Simulation summary

1. monoclinic Al1 B1 In2 N6 Sc2 [Cm]: DFT-LDA (remark: doubtful: it includes the strain energy of another functional's geometry) ΔHf -1.15 eV/atom
2. half-Heusler LiInSn [F-43m]: DFT (PBEsol) (remark: without LO-TO splitting) highest-frequency Γ mode without LO–TO splitting 248 cm-1